First-principles data

When substitutional Bi on the W site (next to 5 S and 1 Te) in a sheet of W₂S₃Te (1 in 12) is calculated with DFT (PBEsol) (remark: doubtful), the WF is 5.4 eV.
When a neutral vacant Cu site in YbCuSb (P6₃/mmc, no. 194) (24-atom cell) is calculated with HSE12s (remark: doubtful), the electronic density of states near the Fermi level (within about 0.4 eV) is 0.158 states/eV per atom.
When a neutral Ga-on-Bi antisite in SrGaBi (Pnma) (24-atom cell) is calculated with optB88-vdW, the electronic density of states near the Fermi level (within about 0.4 eV) is 0.304 states/eV per atom.
When Pd₃Ni₂ (C2/c, no. 15) is calculated with DFT (r2SCAN) (remark: doubtful), the electronic density of states near the Fermi level (within about 0.2 eV) is 0.889 states/eV per atom.